Calculated properties

When CdGaSSb (R3m) is calculated with r²SCAN, the magnetic moment per atom is 0.00 μB per atom.